## elementary step CH3C(O)CHCHC(CC)CC* + O* → CH2C(O)CHCHC(CC)CC* + OH* on Ru(10-11)
harmonic transition-state theory on RPBE//rev-vdW-DF2 results
remark: the barrier may be too low, as DFT didn't follow the whole path; the barrier may be far too high, as the path may not begin at the reactant's lowest pose
log10 of the forward rate constant in s⁻¹ (200 °C, per site at unit coverages): -1.6
log10 of the forward rate constant in s⁻¹ (300 °C, per site at unit coverages): 0.8
log10 of the forward rate constant in s⁻¹ (400 °C, per site at unit coverages): 2.6
log10 of the backward rate constant in s⁻¹ (300 °C, per site at unit coverages): 4.2

## the reaction Al(CH3)* → Al* + CH3* on Mo(110)
harmonic transition-state theory on rev-vdW-DF2 results
remark: this method missed its lab check on barriers; the saddle is mainly another motion than the bond's breaking
log10 of the forward rate constant in s⁻¹ (200 °C): 4.5
log10 of the forward rate constant in s⁻¹ (300 °C): 5.7
log10 of the forward rate constant in s⁻¹ (400 °C): 6.5
log10 of the backward rate constant in s⁻¹ (300 °C, per site at unit coverages): 6.1